Calculated properties

At the TPSS level, AlGa2ScN4 (Pmm2) shows an electron effective mass of 0.27 m_e.
At the PBEsol level, BeCd3SeTe3 (Pmm2) shows an electron effective mass of 0.09 m_e.
According to LDA, Ca4Zn4S5Se3 (P3m1) has an electron effective mass of 0.22 m_e.
According to TASK, Au2BaSiSe2Te2 (C2) has an electron effective mass of 0.51 m_e.
At the r2SCAN+D3(BJ)-ATM level, Zn2CdMgSeS3 (Cm) shows an electron effective mass of 0.20 m_e.
According to N12-SX, Hg2Mg2Se3Te (P3m1) has an electron effective mass of 0.09 m_e.
At the r2SCAN level, CaSr2Te3 (P-3m1) shows an electron effective mass of 0.36 m_e.
According to PBEsol, Tl2YLaTe3S (Pm) (remark: doubtful) has an electron effective mass of 0.66 m_e.
According to r2SCAN+D4, As2OSeS (P1) has an electron effective mass of 0.27 m_e.
At the mTASK level, AlNaS2 (C2) shows an electron effective mass of 0.88 m_e.
At the PBEsol level, In2TlCs3O6 (C2/m) shows an electron effective mass of 0.30 m_e.
According to SG4, AlScSi2O7 (C2) has an electron effective mass of 1.70 m_e.
At the r2SCAN+rVV10 level, calcium metaplumbate (CaPbO3) (C2/m) shows an electron effective mass of 0.32 m_e.
According to r2SCAN, Sr2NF (R-3m) has an electron effective mass of 0.37 m_e.
At the LDA level, InGa4AlN6 (P3m1) shows an electron effective mass of 0.18 m_e.
According to HLE16, BiTl2YSe2S2 (P2/m) has an electron effective mass of 0.29 m_e.